{"compound": "Zr₁₅C₁₃O₄", "space_group": "P3̄m1", "method": "DFT-r2SCAN", "magnetic moment [μ_B/atom]": 0.00}